PrCd2Mg (No. 225) / MACE-MPA-0 (machine-learned potential) / bulk modulus 46 GPa
AlInSb2(110) surface (No. 122), 9.0 Å film / PW91 / ionization energy 4.78 eV